Computed values

Within HSE06 hybrid DFT, LaScSe2O2 (Aea2) is found to have a calculated electronic band gap of 1.16 eV.

Within DFT (PBEsol), FeCu4S4 (I-42m) is found to have an atomic volume of 16.0 Å3/atom.

Within r2SCAN+SOC, MgYZn2Ga (I-4m2) is found to have an atomic volume of 19.1 Å3/atom.

Within PET-OMat-S (machine-learned potential), CuIn2PSe2 (I-4m2) is found to have a shear modulus (VRH average) of 24.35 GPa, an E_Hill of 63.69 GPa, an elastic constant C11 of 95.81 GPa, an elastic constant C12 of 28.10 GPa, an elastic constant C13 of 44.09 GPa and an elastic constant C33 of 73.31 GPa.

Within HSE06 hybrid DFT, Ca4PCl5 (C2/m) (+1% uniaxial strain along [100]) is found to have a calculated smallest valence-to-conduction band gap at the same k-point of 2.857 eV.

Within HSE06 hybrid DFT, Sr2AgAuCu2Si4 (C222) is found to have an atomic volume of 18.8 Å3/atom.

HfPt2O6 (P-31m) was studied in r2SCAN meta-GGA, where its lowest ω_opt(Γ) (< 0 if imaginary) equals 156.9 cm^-1, its orientationally averaged electronic relative permittivity ε_r,∞ equals 6.997, its direction-averaged n(0) equals 2.645 and its Δn (n_e − n_o) equals -0.308.

Mg2IrAl3 (R-3m) was studied in HSE06 hybrid DFT, where its calculated electronic band gap equals 0.00 eV.

Cs2LiSbBr6 (Fm-3m) was studied in DFT (PBEsol), where its calculated electronic band gap equals 2.25 eV.

Within DFT-LDA, AlSiCN (P3m1) (at 4 GPa) is found to have an atomic volume of 10.1 Å3/atom.

Within PET-OMat-S (machine-learned potential), CsCl-type TiCo (+3% biaxial strain in the (110) plane, other dimensions held) is found to have a strain energy of 23.86 meV per atom and an average in-plane normal stress (+ tensile, − compressive) of 9.122 GPa.

Within DD-r2SCANH, Sn2SeS3 (R-3m) (+2.4% biaxial strain in the (0001) plane) is found to have a calculated electronic band gap of 1.82 eV.